trigonal PbHg$_3$SSe$_3$ (P3m1), biaxially strained by -3% in the (0001) plane; PET-MAD-S 1.6+D3(BJ) (machine-learned potential); strain energy per atom: 11.75 meV atom⁻¹; average in-plane stress (tensile positive): -2.072 GPa
monoclinic HgSb$_2$SeSCl$_2$ (Cm), biaxially strained by +2% in the (100) plane, cell otherwise fixed; r²SCAN; strain energy per atom: 2.501 meV atom⁻¹; average in-plane stress (tensile positive): 0.766 GPa
rhombohedral Ag$_6$SeO$_6$ (R$\bar{3}$), biaxially strained by -1% in the (11$\bar{2}$0) plane; PET-OMat-S (machine-learned potential); strain energy per atom: 0.678 meV atom⁻¹; average in-plane stress (tensile positive): -0.735 GPa
hexagonal ScAuAl (P$\bar{6}$2c), biaxially strained by -1.6% in the (10$\bar{1}$0) plane; SG4 (remark: doubtful: the k-mesh, or the interpolation on it, may be too coarse); strain energy per atom: 5.729 meV atom⁻¹
monoclinic In$_5$Br$_4$I (C2/m), under +3.6% shear between [001] and [010]; r²SCAN; strain energy per atom: 1.707 meV atom⁻¹; shearing stress (τ): 0.406 GPa
SnSi3O8 (C2), +4.5% biaxial strain in the (001) plane, other dimensions held; rigid-ion Morse (force field) (remark: doubtful: the cells may differ in a second way, such as a distortion that only some of them made, so their differences needn't come from the stated change); strain energy per atom: 5.787 meV atom⁻¹
rhombohedral Sc$_4$RhCo$_2$Hg (R$\bar{3}$m), biaxially strained by -1.2% in the (0001) plane; MACE-MPA-0 (machine-learned potential); strain energy per atom: 2.313 meV atom⁻¹; average in-plane stress (tensile positive): -1.835 GPa
Cs2YScSe4 (P-3m1), +3.6% biaxial strain in the (11-20) plane, other dimensions held; r²SCAN; strain energy per atom: 21.68 meV atom⁻¹; average in-plane stress (tensile positive): 2.948 GPa
monoclinic Pb$_3$SnS$_4$ (C2/c), uniaxial strain ∥ [001]: -1.5%; GGA-PBEsol; strain energy per atom: 1.070 meV atom⁻¹; uniaxial stress (tension positive): -0.833 GPa
orthorhombic NaSbO$_3$ (Cmcm), uniaxial strain ∥ [010]: +2%; r²SCAN; strain energy per atom: 4.033 meV atom⁻¹; uniaxial stress (tension positive): 5.511 GPa
monoclinic Ga$_2$PAs (Cm), biaxially strained by +3% in the (010) plane; LDA; strain energy per atom: 20.11 meV atom⁻¹; average in-plane stress (tensile positive): 4.915 GPa
scheelite-type BaMoO4 (I41/a), +1.5% biaxial strain in the (001) plane; PET-OMat-S (machine-learned potential); strain energy per atom: 2.156 meV atom⁻¹; average in-plane stress (tensile positive): 1.288 GPa